Calculated properties

HSE06 (relaxed in HSE06) gives V_O in a-In-Ga-Zn-O (In:Ga:Zn = 2:1:3) (remark: a learned potential made the glass; not checked against measurements) a σ(Em,min) over sites, single vacancy hop, q = +2 of 0.27 eV. CCSD(T)//PBE0-D3(BJ) predicts that the gas-phase reaction SiH3F → SiH2 + HF (remark: not checked against measurements) has a single-step enthalpy barrier at 298 K of 372.1 kJ mol⁻¹. PBEsol (partly with r2SCAN force constants) + T-matrix and Boltzmann transport predicts that Si on O's site in α-Al2O3 (space group R-3c) (charge +4, Si relaxed off the site, like an interstitial beside a vacancy, no free-carrier scattering, 1e20 defects/cm³) (remark: the same calculation in r2SCAN missed its lab check on dopants that give free carriers; the defect's scattering is probably a little low) has a mean phonon-defect scattering rate τ⁻¹ at 2 THz from the force-constant perturbation VK alone of 4.1 ns⁻¹, a mean phonon-defect scattering rate τ⁻¹ at 3 THz from the force-constant perturbation VK alone of 27 ns⁻¹, a mean phonon-defect scattering rate τ⁻¹ at 4 THz from the force-constant perturbation VK alone of 230 ns⁻¹, a mean phonon-defect scattering rate τ⁻¹ at 6 THz from the force-constant perturbation VK alone of 330 ns⁻¹, a mean phonon-defect scattering rate τ⁻¹ at 8 THz from the force-constant perturbation VK alone of 290 ns⁻¹ and a mean phonon-defect scattering rate τ⁻¹ at 12 THz from the force-constant perturbation VK alone of 290 ns⁻¹. DFT-PBEsol gives a single Rh adatom at a B-type step on Rh(111) with 50% Ge in the edge row, at every other site (remark: the same calculation in r2SCAN+rVV10 missed its lab check on metal adatoms; the adatom is metastable, as it's lower once it enters or rearranges the surface; the added element's arrangement is assumed) an adsorption energy at the step foot, relative to the free atom (negative = bound) of -5.891 eV. DFT (r2SCAN) gives the 11 O atoms (those within 4 Å of the defect) at an O vacancy (charge 0; the missing O was bonded to 4 In; nearest metals In at 1.8 Å, In at 2.2 Å, In at 2.9 Å, In at 3.0 Å and In at 3.1 Å) in In2O3 in the amorphous phase (remark: not checked against measurements; a learned potential made the glass; it may ionize in a larger cell; includes a lasting rearrangement of the glass) an average initial-state O 1s core-level binding energy shift relative to the same atoms in the defect-free structure of 0.04 eV. HSE06 on r2SCAN geometries predicts that an extra Pb atom in fluorosilicate glass (SiOF) with 7% F (most stable site in each amorphous cell, cell-averaged) (remark: not checked against measurements; the glass is a bond-switching model) has a (+2/+1) level relative to the valence band maximum of 3.31 eV and a (+1/0) level relative to the valence band maximum of 5.22 eV. rev-vdW-DF2//r2SCAN+rVV10 gives HI adsorbed on β-Si3N4(0001) with 6.0 NH2 and 6.0 NH per nm² (coverage 0.67 per nm², intact) (remark: not checked against measurements; at best metastable, as a reacted form is lower in r2SCAN+rVV10) an adsorbate binding energy Eb (more negative = stronger binding) of -0.24 eV. DFT (r2SCAN) predicts that an O atom (bonded to 1 In, 1 Ga and 2 Zn; 3.36 Å from the defect) at interstitial H (charge +1; as a hydroxyl; nearest metals Zn at 2.2 Å, Zn at 2.4 Å, Zn at 2.5 Å, Ga at 2.5 Å and In at 2.7 Å) in amorphous In-Ga-Zn-O (In:Ga:Zn = 1:1:2) (remark: not checked against measurements; a learned potential made the glass; without the cell's charged background, about 0.2 eV higher per unit of positive charge; with the core hole its sign may differ) has an O 1s binding energy shift in the initial-state approximation, relative to the O mean in the pristine film of 0.42 eV and an initial-state chemical shift of the O 1s XPS binding energy from the same atom's defect-free value of 0.06 eV. HSE06 on r2SCAN+rVV10 geometries gives wurtzite Al0.67Sc0.33N with Hf on 6.25% of the cation sites and compensating vacancies on 2.08% of the cation sites (stress-free, one quasi-random Al28Sc16Hf3N48 cell, uniform polarization reversal through the layered hexagonal structure) (remark: not checked against measurements) a ferroelectric switching barrier of 55.8 meV per formula unit. r2SCAN-D4//ωB97X-D3(BJ) gives the gas-phase dissociative electron attachment e⁻ + Sn(tBu) → Sn⁻ + tBu (remark: not checked against measurements) a thermochemical threshold at 0 K of 0.21 eV. DFT (r2SCAN) predicts that a S_O center in ordered Hf0.5Zr0.5O2 (space group Pc, #7) (ordered phase of the alloy, minimum-energy defect configuration at each q) (remark: not checked against measurements) has a relaxation volume ΔV_rel of the 0 charge state of 9.4 Å^3, a slope of the defect formation energy versus biaxial strain in the (001) plane (tensile positive) for charge state 0 of -222 meV/% and a ∂E_form/∂ε for [100] uniaxial loading with free lateral relaxation, tensile strain positive, charge 0 of -73 meV/%. DD-RSH-CAM gives Ti on Ga's site in CuAu-ordered GaAlAs2 (space group P-4m2) (an ordered alloy) (remark: this method missed its lab check on levels) an emission FWHM at room temperature for hole capture in charge state -1 of 0.22 eV. PBE0-D3(BJ) gives the gas-phase reaction Ru(PhEt)(cod) → Ru(cod) + PhEt (PhEt: ethylbenzene, cod: 1,5-cyclooctadiene) (remark: not checked against measurements) a bond dissociation enthalpy, ΔH_298 of 244.9 kJ mol⁻¹ and a ΔS of reaction at T = 298 K and p = 1 bar of 204 J/(mol K). HSE06 on r2SCAN geometries gives a Zn atom (bonded to 4 O; 3.29 Å from the defect) at an O vacancy (charge 0; the missing O was bonded to 3 Ga; nearest metals Ga at 1.4 Å, Ga at 1.6 Å, Ga at 3.3 Å, Zn at 3.3 Å and Zn at 3.3 Å) in amorphous In-Ga-Zn-O (In:Ga:Zn = 1:3:2) (remark: such values missed their lab check; a learned potential made the glass; the sign means little, as η is near 1) a ⁶⁷Zn quadrupole coupling C_Q (eQV_zz/h) of 24.6 MHz. transition-state theory with Eckart tunneling on ωB97M-V//ωB97X-D3(BJ) predicts that the gas-phase reaction MoCl5 + cyclo[NHSiH2NHSiH2] → Mo(cyclo[NSiH2NHSiH2])Cl4 + HCl (second reactant: a molecular model of a silazane ring of two Si; surface modeled: silicon nitride) (remark: not checked against measurements; a structure keeps a stray imaginary mode) has a log₁₀ of the rate coefficient in cm³ molecule⁻¹ s⁻¹ at 100 °C in the high-pressure limit of -14.8, a log₁₀ of the rate coefficient in cm³ molecule⁻¹ s⁻¹ at 200 °C in the high-pressure limit of -15.0, a log₁₀ of the rate coefficient in cm³ molecule⁻¹ s⁻¹ at 300 °C in the high-pressure limit of -15.0 and a log₁₀ of the rate coefficient in cm³ molecule⁻¹ s⁻¹ at 400 °C in the high-pressure limit of -15.0. LC-ωPBE + transition-state theory with a kT/h prefactor predicts that a trivalent silicon defect bonded to three oxygen atoms near the SiO2/Si(001) interface in model 2 (2.6 Å into the amorphous SiO2 from interface 1, total charge 0, reaction: Si• + HF → Si-F + H) (remark: one path at one site in one model; the released atom ends up bonded, not free; may include a change elsewhere in the stack; the reactants have a lower arrangement; not checked against measurements) has a log₁₀ of the forward reaction rate (s⁻¹) including zero-point energy at 125 °C of 5.0 and a log₁₀ of the forward reaction rate (s⁻¹) including zero-point energy at 400 °C of 8.5. hybrid DFT (HSE06) predicts that Cl occupying the oxygen site in amorphous 2:1:1 In-Ga-Zn oxide (O site, originally CN = 3 with r(O–Ga) = 1.83, 1.84 Å and r(O–Zn) = 2.03 Å) (remark: a learned potential made the glass; not checked against measurements; one site in one model) has a (+1/-1) level's depth below the conduction band minimum of -0.83 eV. RPBE on r2SCAN geometries predicts that vacancy-mediated migration of Zn in RuAl (ruthenium aluminide) (space group Pm-3m, #221) (substituting for Ru, as a complex with a vacant Ru site) (remark: the same calculation in r2SCAN missed its lab check; an upper bound) has a Q at fixed vacancy concentration of 2.01 eV. DFT (r2SCAN) gives a Zn atom (bonded to 5 O; 3.90 Å from the defect) at an O vacancy holding one H (charge -1; as H on metal; the missing O was bonded to 1 In, 1 Ga and 1 Zn; nearest metals Ga at 1.6 Å, In at 2.2 Å, Zn at 2.9 Å, In at 3.3 Å and In at 3.5 Å) in amorphous In-Ga-Zn-O (In:Ga:Zn = 5:1:6) (remark: not checked against measurements; a learned potential made the glass; it may ionize in a larger cell; metals trap two of the electrons, and in HSE06 such forms are almost never as stable as charge +1; without the cell's charged background, about 0.2 eV higher per unit of positive charge; with the core hole its sign may differ) a Zn 1s binding energy shift in the initial-state approximation, relative to the Zn mean in the pristine film of -0.05 eV and an initial-state chemical shift of the Zn 1s XPS binding energy from the same atom's defect-free value of 0.03 eV. PBEsol + non-self-consistent spin-orbit coupling on rescaled r2SCAN geometries gives an unsupported nanowire of diameter 0.78 nm with its axis along [100], made of ZrN (zirconium mononitride) (space group Fm-3m, #225) (18 atoms per unit cell, composition Zr9N9, T = 300 K, transport along the wire axis) (remark: not checked against measurements) a Sharvin conductance of 6.35 G₀, an area-specific ballistic conductance G_bal/A of 1.06 ×10¹⁵ S/m², an area-normalized ballistic conductance relative to bulk of 1.00 and a σ/σ_bulk in the constant relaxation time approximation with τ = τ_bulk of 0.812. r2SCAN ΔSCF on r2SCAN+rVV10 geometries gives an O atom (bonded to H and C, and to Ir of the surface; donating an H bond to O) of intact adsorbed iPrOH on Ir(111), with a quarter layer of O in fcc hollows (2×2) (coverage 0.98 per nm²) (remark: not checked against measurements) a core-level O 1s binding-energy shift (relative to O bonded to H and C in gaseous iPrOH, after adding the adsorbate-free surface's work function) of -0.10 eV, an initial-state part of the O 1s shift (relative to O bonded to H and C in gaseous iPrOH, after adding the adsorbate-free surface's work function) of 2.92 eV and a final-state (screening) part of the O 1s shift (relative to O bonded to H and C in gaseous iPrOH, after adding the adsorbate-free surface's work function) of -3.02 eV. DFT-PBEsol predicts that P substituting for Co at the coincidence interface of Si-terminated CoSi2(111) with Ti(0001) (one impurity atom per 0.86 nm², near-coincidence match of 7:12 surface cells, in-plane rotation 10.9°, misfit accommodated by straining the titanium -2.2% and -2.2%) (remark: not checked against measurements; an idealized interface, with no sites tried inside the Ti; the partner has distorted; the interface was relaxed in a higher electronic state) has a segregation energy at the most stable site, relative to a substitutional site in bulk CoSi2 (negative = favorable segregation) of -0.23 eV. r2SCAN+rVV10 gives the 180° domain wall on (11-20) in wurtzite CdSe (the armchair inversion boundary, at +3% biaxial strain across the polar axis) (remark: this method missed its lab check) an excess length normal to the domain wall of 11 pm. r2SCAN ΔSCF gives a Ga atom (neighbours O at 1.83, 1.84, 1.84 and 1.91 Å; nearest metal Zn at 3.03 Å; 2.52 Å from the defect) at interstitial H (charge +1; as a hydroxyl; nearest metals Zn at 2.2 Å, Ga at 2.5 Å, Ga at 2.8 Å, Zn at 2.8 Å and In at 3.0 Å) in amorphous In-Ga-Zn-O (In:Ga:Zn = 3:1:2) (remark: not checked against measurements; a learned potential made the glass; without the cell's charged background, about 0.2 eV higher per unit of positive charge) a ΔBE(Ga 2p) relative to the Ga mean in the defect-free film of 0.24 eV.